Computed values

With DFT (PBE), we obtain for a (110) slab of RhMg (≈11 Å thick, Rh → Ir substitution at the outermost Rh sites) a density of electronic states g(E) within roughly 0.2 eV on either side of the Fermi level of 0.952 states/eV per atom.
With DFT (PBE), we obtain for the Mo_Cu⁰ defect in Al₅CuMoW (P4/mmm) (vs. pure elements, 32 atoms/cell) an E_form of 1.25 eV.
With HSE06@PBE, we obtain for a (110) film of Na2Te (about 8 Å thick, with Ag for the outermost Na) an ionization potential of 5.78 eV.
With DFT-LDA, we obtain for the I_Te defect (site 3 of 5) in Zr₂Hf₃S₅Te₅ (P3m1) (20% I substitution) a density of electronic states g(E) within roughly 0.4 eV on either side of the Fermi level of 0.352 states/eV per atom.